First-principles data

We ran revPBE on ordered Ta0.5Nb0.5P in Pc (Pc-ordered, unlike-pair fraction 75%) (remark: doubtful: it includes the strain energy of another functional's geometry) and found that its E − E(Pc order, 38% unlike pairs) is -0.046 meV per atom.